Calculated properties

Formula, Space group, Functional, Cutoff MFP giving half of the total lattice thermal conductivity at 600 K by the BTE with the r2SCAN meta-GGA [nm], Proportion of heat-carrying phonon scattering due to four-phonon interactions in an r2SCAN BTE calculation at 600 K [%]
orthorhombic Ba₆SrYb₂Al₆O₁₈, "Pnnm, no. 58", r²SCAN, 13.8, 14.0